First-principles data

DFT (PBEsol) predicts that HZn2PSe5 in P-1 has a hole effective mass m$_h$* harmonically averaged over directions of 0.624 m_0.
r2SCAN+D3(BJ) predicts that Lu$_2$CCl$_2$ in P-3m1 (using the Sc$_2$CCl$_2$ cell parameters) has a hole effective mass m$_h$* harmonically averaged over directions of 0.956 m_0, a G$_H$ of 44.81 GPa, an E$_{Hill}$ of 114.1 GPa, a C$_{11}$ of 220.0 GPa and a C$_{12}$ of 66.83 GPa.
GFN1-xTB (tight binding) gives Mo$_2$ZrS$_8$ in P-3m1 (remark: doubtful) a hole effective mass m$_h$* harmonically averaged over directions of 2.700 m_0.
DFT (PBEsol) predicts that Zn₃SSeTe in No. 44 has a hole effective mass m$_h$* harmonically averaged over directions of 0.231 m_0.
DFT (PBEsol) gives AlCa$_3$N$_3$ in Cmcm (remark: doubtful: the gap is so narrow that the bands may be inverted) a hole effective mass m$_h$* harmonically averaged over directions of 0.926 m_0.
r2SCAN+D3(BJ) gives HfS$_3$ (hafnium trisulfide) in P2$_1$/m (uniaxially strained by +1.5% along [100]) (remark: doubtful) a hole effective mass m$_h$* harmonically averaged over directions of 0.847 m_0.
LMBJ predicts that Na$_2$SeS in P6$_3$mc (+1.6% equibiaxial strain in (10-10)) has a hole effective mass m$_h$* harmonically averaged over directions of 1.423 m_0.
r2SCAN meta-GGA predicts that Al5NPAs3 in Imm2 has a hole effective mass m$_h$* harmonically averaged over directions of 0.320 m_0.
r2SCAN meta-GGA predicts that Zn$_4$HgCd$_3$S$_8$ in R3m has a hole effective mass m$_h$* harmonically averaged over directions of 0.530 m_0.
r2SCAN meta-GGA predicts that NaCuCdS2 in P3m1 (at 3 GPa) (remark: doubtful) has a hole effective mass m$_h$* harmonically averaged over directions of 0.366 m_0.
AM05 gives LiTaS3 in Pnma (remark: doubtful) a hole effective mass m$_h$* harmonically averaged over directions of 0.608 m_0.
r2SCAN meta-GGA predicts that HgMgS$_2$ in P3m1 has a hole effective mass m$_h$* harmonically averaged over directions of 0.389 m_0.
DFT (PBEsol) predicts that BiCa$_2$I in R-3m (using the Sr$_2$BiI cell parameters) has a hole effective mass m$_h$* harmonically averaged over directions of 0.360 m_0, a G$_H$ of 6.81 GPa, an E$_{Hill}$ of 17.59 GPa, a C$_{11}$ of 33.30 GPa and a C$_{12}$ of 9.18 GPa.
DFT (PBEsol) predicts that Zn$_4$Cd$_2$SeTe$_5$ in P3m1 (remark: doubtful: the gap is so narrow that the bands may be inverted) has a hole effective mass m$_h$* harmonically averaged over directions of 0.171 m_0.
rev-vdW-DF2 predicts that As$_2$Se$_3$ (arsenic triselenide) in C2/m (at p = 3 GPa) (remark: doubtful: the gap is so narrow that the bands may be inverted) has a hole effective mass m$_h$* harmonically averaged over directions of 0.173 m_0.
MVS gives Au$_2$RbPSe$_4$ in I222 (+1.5% equibiaxial strain in (001)) a hole effective mass m$_h$* harmonically averaged over directions of 0.696 m_0.